Simulation summary

AlIn3N6Sc2 in Fmmm (under +2.25% shear between [010] and [001]) was studied in r²SCAN, where its energy relative to the unstrained cell equals 2.871 meV/atom and its shear stress equals 3.504 GPa.
AlGaInP3 in Imm2 was studied in HSE06@PBE, where its computed smallest direct gap equals 2.102 eV.
Co2GeNi2Si3 in Pm was studied in PBE, where its lattice constant a equals 5.273 Å, its lattice constant b equals 3.185 Å, its lattice constant c equals 5.891 Å, its density equals 6.582 g/cm³, its mean distance to the nearest neighbour equals 2.294 Å and its β of the conventional cell equals 90.36 °.
Within PBEsol, ordered Mg0.5Zn0.5Se in P3m1 (-1.6% (0001) biaxial strain) is found to have a strain normal to the (0001) plane of 1.218 %.